Calculated properties

When an O atom (bonded to 1 In and 2 Ga at 1.84 to 2.24 Å) in non-crystalline InGaZnO₄ formed by cooling at 270 kelvin per picosecond (pristine, quenched model 3) is calculated with r²SCAN with semicore states (remark: such values missed their lab check; a learned potential made the glass), the ¹⁷O quadrupolar coupling constant C_Q is 4.11 MHz.

When an O atom (bonded to 1 In and 3 Zn; 2.68 Å from the defect) at an O vacancy (charge 0; the missing O was bonded to 1 In, 1 Ga and 2 Zn; nearest metals Ga at 1.7 Å, In at 1.9 Å, Zn at 2.4 Å, Zn at 2.9 Å and Zn at 2.9 Å) in amorphous InGaZnO_x (In/Ga/Zn molar ratio 3/1/2) is calculated with HSE06 on r²SCAN geometries (remark: such values missed their lab check; a learned potential made the glass; includes a lasting rearrangement of the glass), the ¹⁷O quadrupolar coupling constant C_Q is -1.28 MHz.

When an O atom (bonded to 1 In, 1 Ga and 1 Zn at 1.82 to 2.08 Å) in amorphous InGaZnO_x (In/Ga/Zn molar ratio 1/1/4) (pristine, quenched model 4) is calculated with r²SCAN with semicore states (remark: such values missed their lab check; a learned potential made the glass), the ¹⁷O quadrupolar coupling constant C_Q is 5.11 MHz.

When an O atom (bonded to 4 Ga; to 3 Ga without the defect; 3.08 Å from the defect) at an O vacancy (charge 0; the missing O was bonded to 4 Ga; nearest metals Ga at 1.4 Å, Ga at 2.0 Å, Ga at 2.1 Å, Ga at 2.2 Å and Ga at 3.4 Å) in amorphous Ga2O3 is calculated with HSE06 on r²SCAN geometries (remark: such values missed their lab check; a learned potential made the glass), the ¹⁷O quadrupolar coupling constant C_Q is 4.10 MHz.

We ran r2SCAN on an O atom (bonded to 2 In and 2 Zn; 3.94 Å from the defect) at an O vacancy (charge 0; the missing O was bonded to 1 In and 2 Zn; nearest metals Zn at 1.6 Å, Zn at 1.7 Å, In at 1.9 Å, Zn at 3.0 Å and Zn at 3.0 Å) in amorphous InGaZnO_x (In/Ga/Zn molar ratio 1/3/6) (remark: such values missed their lab check; a learned potential made the glass) and found that its ¹⁷O quadrupolar coupling constant C_Q is 2.23 MHz and its electric field gradient asymmetry parameter is 0.88.

When an O atom (bonded to 3 In; 2.71 Å from the defect) at interstitial H (charge -1; as a hydroxyl; nearest metals In at 2.5 Å, Zn at 2.7 Å, In at 2.7 Å, In at 2.8 Å and In at 3.1 Å) in amorphous InGaZnO_x (In/Ga/Zn molar ratio 3/1/1) is calculated with HSE06 on r²SCAN geometries (remark: such values missed their lab check; a learned potential made the glass; it may ionize in a larger cell; metals trap two of the electrons, and in HSE06 such forms are almost never as stable as charge +1; includes a lasting rearrangement of the glass), the ¹⁷O quadrupolar coupling constant C_Q is 5.42 MHz.

We ran r2SCAN on an O atom (bonded to 3 In; 3.64 Å from the defect) at an O vacancy (charge 0; the missing O was bonded to 3 In and 1 Ga; nearest metals In at 1.9 Å, In at 2.2 Å, In at 2.5 Å, Ga at 3.1 Å and Ga at 3.5 Å) in non-crystalline In-Ga oxide of metal composition In:Ga = 3:1 (remark: such values missed their lab check; a learned potential made the glass; it may ionize in a larger cell; includes a lasting rearrangement of the glass) and found that its ¹⁷O quadrupolar coupling constant C_Q is 4.19 MHz and its electric field gradient asymmetry parameter is 0.87.

We ran LAK on r²SCAN geometries on an O atom (bonded to 1 Ga and 2 Zn; 3.02 Å from the defect) at interstitial H (charge +1; as a hydroxyl; nearest metals Zn at 2.3 Å, Ga at 2.4 Å, Zn at 2.6 Å, Zn at 2.8 Å and Ga at 3.1 Å) in non-crystalline Ga-Zn oxide of metal composition Ga:Zn = 2:1 (remark: such values missed their lab check; a learned potential made the glass; the sign means little, as η is near 1) and found that its ¹⁷O quadrupolar coupling constant C_Q is -3.67 MHz.

When an O atom (bonded to 2 Ga and 1 Zn; 2.73 Å from the defect) at interstitial H (charge +1; as a hydroxyl; nearest metals In at 2.6 Å, Ga at 2.6 Å, In at 2.7 Å, Ga at 2.7 Å and Ga at 3.0 Å) in amorphous InGaZnO_x (In/Ga/Zn molar ratio 2/2/1) is calculated with HSE06 on r²SCAN geometries (remark: such values missed their lab check; a learned potential made the glass), the ¹⁷O quadrupolar coupling constant C_Q is 5.35 MHz.

When an O atom (bonded to 1 Ga and 3 Zn; 2.84 Å from the defect) at an O vacancy (charge 0; the missing O was bonded to 2 Ga and 1 Zn; nearest metals Zn at 1.5 Å, Ga at 1.6 Å, Ga at 2.3 Å, Ga at 2.5 Å and Ga at 3.4 Å) in amorphous InGaZnO_x (In/Ga/Zn molar ratio 2/1/1) is calculated with HSE06 on r²SCAN geometries (remark: such values missed their lab check; a learned potential made the glass), the ¹⁷O quadrupolar coupling constant C_Q is -2.92 MHz.

When an O atom (bonded to 3 In and 1 Ga at 1.98 to 2.32 Å) in amorphous InGaZnO_x (In/Ga/Zn molar ratio 4/1/1) (pristine, quenched model 4) is calculated with r²SCAN with semicore states (remark: such values missed their lab check; a learned potential made the glass), the ¹⁷O quadrupolar coupling constant C_Q is 2.19 MHz.

When an O atom (bonded to 3 In; 1.71 Å from the defect) at interstitial H (charge +1; as a hydroxyl; nearest metals In at 2.4 Å, In at 2.4 Å, In at 2.8 Å, In at 2.9 Å and In at 3.3 Å) in amorphous In2O3 is calculated with HSE06 on r²SCAN geometries (remark: such values missed their lab check; a learned potential made the glass), the ¹⁷O quadrupolar coupling constant C_Q is 4.22 MHz.

When an O atom (bonded to 2 In, 1 Ga and 1 Zn; 3.92 Å from the defect) at interstitial H (charge +1; as a hydroxyl; nearest metals Ga at 2.5 Å, Ga at 2.5 Å, In at 2.6 Å, Ga at 2.9 Å and Ga at 3.3 Å) in amorphous InGaZnO_x (In/Ga/Zn molar ratio 1/2/1) is calculated with r2SCAN (remark: such values missed their lab check; a learned potential made the glass), the ¹⁷O quadrupolar coupling constant C_Q is 1.80 MHz and the electric field gradient asymmetry parameter is 0.71.

We ran HSE06 on r²SCAN geometries on an O atom (bonded to 2 Ga and 1 Zn; 3.87 Å from the defect) at an O vacancy holding two H (charge +2; as one H on metal and a hydroxyl; the missing O was bonded to 2 Ga and 1 Zn; nearest metals Ga at 1.9 Å, Ga at 2.0 Å, Zn at 2.9 Å, Ga at 3.3 Å and Ga at 3.3 Å) in amorphous InGaZnO_x (In/Ga/Zn molar ratio 1/3/2) (remark: such values missed their lab check; a learned potential made the glass) and found that its ¹⁷O quadrupolar coupling constant C_Q is 4.22 MHz.

When an O atom (bonded to 2 In and 1 Ga; 3.13 Å from the defect) at an O vacancy (charge 0; the missing O was bonded to 1 In, 1 Ga and 1 Zn; nearest metals Ga at 1.5 Å, Zn at 1.6 Å, In at 2.1 Å, In at 3.2 Å and In at 3.4 Å) in amorphous InGaZnO_x (In/Ga/Zn molar ratio 4/2/3) is calculated with LAK on r²SCAN geometries (remark: such values missed their lab check; a learned potential made the glass), the ¹⁷O quadrupolar coupling constant C_Q is 4.48 MHz.